First-principles data

## gaseous TaCl2(OMe), name: dichloro(methoxo)tantalum
ωB97M-V//ωB97X-D3(BJ) results
remark: not checked against measurements; spin-contaminated
first vertical ionization energy: 7.10 eV
adiabatic ionisation potential (AIP): 6.98 eV
vertical electron affinity (VEA): 0.48 eV
EA_adiab: 0.76 eV

## amorphous ternary oxide containing gallium and zinc in a mole ratio of 1 to 5, O atom (bonded to 4 Zn; 3.14 Å from the defect) at interstitial H (charge -1; as a hydroxyl; nearest metals Ga at 2.4 Å, Zn at 2.5 Å, Zn at 2.5 Å, Zn at 2.6 Å and Zn at 3.0 Å)
r2SCAN meta-GGA results
remark: not checked against measurements; a learned potential made the glass; it may ionize in a larger cell; metals trap two of the electrons, and in HSE06 such forms are almost never as stable as charge +1; includes a lasting rearrangement of the glass; without the cell's charged background, about 0.2 eV higher per unit of positive charge; with the core hole its sign may differ
ΔEB(O 1s, initial state) with respect to the pristine-film O average: 0.01 eV
defect-induced initial-state shift in the O 1s binding energy of the same atom: 0.15 eV

## a-InGaZnO4 obtained at a quenching rate of 270 K ps⁻¹, Zn atom (bonded to 4 O at 1.93 to 2.06 Å), pristine structure from quench run 6
HSE06 on r2SCAN geometries results
remark: such values missed their lab check; a learned potential made the glass
⁶⁷Zn quadrupole coupling C_Q (eQV_zz/h): 39.6 MHz

## gas-phase electron-impact dissociative ionization WSCl4 + e⁻ → S⁺ + WCl4 + 2e⁻
B2GP-PLYP-D3(BJ)//ωB97X-D3(BJ) results
remark: not checked against measurements
thermodynamic threshold (T = 0 K): 14.72 eV

## NH2/NH-terminated amorphous Si3N4 (4.3 NH2/nm², 4.3 NH/nm²), reaction [C2H3O2]* + Mo(MeCp)(CO)2(NO) → [C2H3O2]Mo(MeCp)(CO)(NO)* + CO (Mo(MeCp)(CO)2(NO) = dicarbonyl(methylcyclopentadienyl)(nitrosyl)molybdenum) at a full inhibitor layer of acetic acid (bound by AcOH + NH2* → C2H3O2* + NH3; 4.3 per nm²), less one molecule per cell,, simulation cell cross-section 1.16 nm²
ωB97M-V//r2SCAN+rVV10 results
remark: not checked against measurements; its edge-sharing tetrahedra may be unusually reactive; one patch of a glass that a learned potential made; the slab has a lower form
TS energy relative to separated reactants: 0.64 eV
activation barrier from the adsorbed state: 1.61 eV
energy of the adsorbed products relative to the separated reactants: 0.06 eV
reaction energy including product desorption, relative to the separated reactants: 0.35 eV

## the aqueous cleavage of the Si-C bond of Si(CH2SiH3)2(OH)-CH2SiH3 (a cluster model of SiC or SiCO) by HF, 3 further explicit waters, etchant at 1 mol/L, an alternative to the lowest path found, associative path
ωB97M-V/C-PCM//B3LYP-D4 results
remark: this method missed its lab check
Gibbs free energy of activation ΔG‡ at 25 °C for the greatest climb from the reactants or any previously reached minimum: 171.5 kJ/mol

## amorphous In-Ga-Zn oxide (In:Ga:Zn = 1:3:6), Ga atom (bonded to 4 O; 3.73 Å from the defect) at an O vacancy holding two H (charge 0; as two H on metals; the missing O was bonded to 1 Ga and 3 Zn; nearest metals Zn at 2.0 Å, Zn at 2.1 Å, Ga at 2.6 Å, Zn at 2.8 Å and Zn at 3.3 Å)
LAK on r2SCAN geometries results
remark: such values missed their lab check; a learned potential made the glass
nuclear quadrupole coupling constant C_Q of ⁷¹Ga: 8.9 MHz

## amorphous SiO2, one HF molecule, at one cell's bottleneck, in a ring of 9 Si and 9 O atoms, centred 2.19 Å from the nearest atom of the undisturbed glass, closest contact H to O 1.76 Å, at the transition state
r2SCAN+rVV10 results
remark: a learned potential made the glass
highest harmonic frequency of the guest (host atoms fixed): 3660 cm-1
2nd highest harmonic frequency of the guest (host atoms fixed): 680 cm-1
harmonic wavenumber ν̃ of the 3rd highest guest mode in a rigid glass matrix: 570 cm-1
4th highest harmonic vibrational wavenumber of the guest in the rigid glass: 310 cm-1
5th highest harmonic vibrational wavenumber of the guest in the rigid glass: 170 cm-1

## gas-phase reaction Zr(tBu)(NMe2)3 → ZrH(NMe2)3 + Me2C=CH2
ωB97M(2)//PBE0-D3(BJ) results
remark: not checked against measurements
enthalpy of activation, ΔH‡, at T = 298 K for one step: 131.2 kJ/mol

## a shorted capacitor of wurtzite Al0.67Sc0.33N (0001) between Pt(111) electrodes, 8 cation planes thick, ordered alloy with zigzag chains of the rarer cation, fcc Pt strained to fit the film, abrupt single-domain model, with 1/3 N added for each outermost cation at its top interface
PBEsol on r2SCAN+rVV10 geometries results
remark: not checked against measurements; such voltages were far off in lab checks, mostly with the wrong sign
built-in voltage Vbi (top minus bottom electron barrier, D = 0): 0.22 V

## reaction Rh(EtCp)(chd)(g) + 69/2 H2O2(g) → Rh(s) + 13 CO2(g) + 43 H2O(g), chd: 1,3-cyclohexadiene
r2SCAN+rVV10//rev-vdW-DF2 results
remark: this method missed its lab check, putting depositions too far uphill
electronic energy of reaction: -110.42 eV
ΔG at 200 °C with each gas at 1 bar: -124.45 eV
ΔG at 300 °C with each gas at 1 bar: -127.23 eV
ΔG at 400 °C with each gas at 1 bar: -129.92 eV

## baddeleyite-type HfO2, aluminum-on-hafnium substitution paired with a nitrogen-on-oxygen substitution, charge +1, spin 1/2, on the O site with 3 Hf at a mean 2.08 Å, about C1 symmetry, nucleus: N with 1 O at 1.37 Å, 1 Al at 1.88 Å and 1 Hf at 2.14 Å, part of the defect and with the most spin
HSE06 hybrid DFT results
remark: this charge is never the stable one
isotropic ¹⁴N hfcc: 34.3 MHz
nitrogen-14 anisotropic hyperfine parameter (A∥ − a)/2: 41.0 MHz
¹⁴N quadrupole coupling constant e²qQ/h: -6.01 MHz
EFG asymmetry (Vxx − Vyy)/Vzz: 0.82
local spin population from Voronoi analysis: 0.752 electrons
local s-channel spin population (PAW-sphere projection): 0.022 electrons

## breaking of the germanium–silicon bond of Ge(SiH3)(OH)2-SiH3, a cluster mimicking SiGe, by the F⁻ anion with the NH4⁺ cation in water, associative reaction path, 1 M etchant as a preformed complex, 3 added explicit waters
r2SCAN-D4/SMD//B3LYP-D4 results
remark: this method missed its lab check; the change with temperature is unreliable; ωB97M-V's barriers for Ge and SiGe are far above those from measured etch rates
common logarithm of the transition-state theory (TST) rate per bond per second with 1 molar pre-associated etchant at 80 °C: -7.3

## dissociation of [AlF2(H2O)4]⁺ into [AlF2(OH)(H2O)3] and H⁺ in aqueous solution
PBE0-D3(BJ)/SMD//B3LYP-D4 with 12 explicit outer waters results
remark: the same calculation in ωB97M-V/SMD missed its lab check; the method's mean absolute error on like measurements is 2.2 log units
ionisation constant pKa at 25 °C: 5.5

## sulfur at a Σ7 (321)[-111] symmetrical tilt grain boundary in body-centered cubic molybdenum, interstitially segregated, 5.38 solute atoms per square nanometre
PBEsol + Landauer transport results
remark: the same calculation in r2SCAN missed its lab check on pure metals' clean boundaries; may not be converged
excess specific resistance relative to the clean boundary: 0.274 fΩ m²
ASR (area-specific resistance): 1.01 fΩ m²
average reflection probability R: 55.5 %
areal Landauer conductance: 0.5483 ×10¹⁵ S/m²

## InP(100)-(2×2), ending in P dimers with one H each, etch step *In + *PH2 + HF(g) → *In-F + PH3(g) (HF turning PH2 into PH3; once the site has reacted with 1 HF), 1.39 nm^2 surface supercell
r2SCAN+rVV10 results
remark: not checked against measurements; a spin crossing wasn't calculated; the product is barely a minimum
reverse barrier height referenced to the adsorbed products: 0.00 eV